When a neutral Ir antisite on the Co site (site 2 of 2) in IrCo6Ni (space group P-6m2) (relative to the pure elements, supercell of 24 atoms) is calculated with r2SCAN, the formation energy is 0.1 eV.